formula  space group  method  remark  energy of mixing from RbAu5 and SrAu5 in the P6/mmm structure [meV/atom]
RbSrAu10  No. 191  rev-vdW-DF2  doubtful: it includes the strain energy of another functional's geometry  6.910